First-principles data

compound, space group, case, theory, result
LaW2SiGeC, P4mm, -, WC, N(E) within ~0.2 eV of E_F 0.430 states/eV per atom
Sn3Si3N8, "C2, No. 5", -, GLLB-SC, conduction-band effective mass 0.28 mₑ
HfZr2Ni4Ge4, "Immm, No. 71", -, PBEsol, wavenumber of the lowest-lying optical phonon at the Brillouin zone centre (negative if imaginary) 77.52 cm-1
Hf2ZrN2, "R3m, No. 160", 10 GPa, r²SCAN-L, optical reflectivity at a wavelength of 589 nm 51.03 %; 589 nm refractive index 2.821; extinction coefficient κ (λ = 589 nm) 2.906; 193 nm refractive index 2.386; extinction coefficient κ (λ = 193 nm) 1.858